* monoclinic GaAlO3 (space group C2/m): DFT (PBEsol) formation energy -2.51 eV per atom
* BiSbTe₃ (space group P2/m): SCAN (remark: doubtful: the gap is so narrow that the bands may be crossed or inverted) calculated minimum direct band gap 0.042 eV
* ordered In₀.₈Ga₀.₂P (space group R3m), (112̄0) surface, 6.1 Å film: DFT (r2SCAN) mean NN distance 2.474 Å, vertical distance between the film's topmost and bottommost nuclei 4.641 Å, smallest interatomic separation 2.312 Å
* NiNb₂S₅ (nickel niobium sulfide) (space group Cmcm), 2D sheet, 1 layer: DFT (PBE) (remark: doubtful: it includes the strain energy of another functional's geometry) formation energy -0.96 eV per atom
* Co₃Al₂Fe intermetallic (space group P3̄m1): DFT (PBE) D(E) averaged from about 0.4 eV below to about 0.4 eV above EF 0.421 states/eV per atom, spin polarization near EF 19.65 %, maximum spin magnetic moment on a single atom 2.678 Bohr magnetons
* matlockite-type barium hydride chloride, point defect V_Cl×, 24-atom cell: HSE06@PBE calculated largest eigenvalue gap in the neighborhood of the Fermi level 3.251 eV, calculated occupied-unoccupied gap 1.068 eV, net μ_spin per cell 1 Bohr magnetons, maximum spin magnetic moment on a single atom 0.015 Bohr magnetons
* Na₂PtC₂ (sodium platinum carbide) (space group P3̄m1), point defect V_C×, 30-atom cell, from the pure elements: DFT (PBEsol) (remark: doubtful: it includes the strain energy of another functional's geometry) ΔEf 3.70 eV
* InGaAlSb3 (space group Cm), (010) surface, 13.3 Å film: DFT (PBEsol) mean NN distance 2.675 Å, vertical distance between the film's topmost and bottommost nuclei 11.70 Å, smallest interatomic separation 2.634 Å
* ordered SnS₀.₅Se₀.₅ (space group R3̄m), point defect Br_Se, 1 in 7: SevenNet-0 (machine-learned potential) substitution energy -0.45 eV
* NaPtInPb intermetallic (space group F4̄3m): DFT (PBEsol) formation energy -0.20 eV per atom
* ordered GeSe₁.₅S₀.₅ (space group P1): optB88-vdW (remark: doubtful: it includes the strain energy of another functional's geometry) formation energy -0.23 eV per atom
* Zn4S3Se (space group P3m1), Cl substituting for S (site 1 of 3), 1 in 12: PET-OMat-S (machine-learned potential) substitution energy 0.63 eV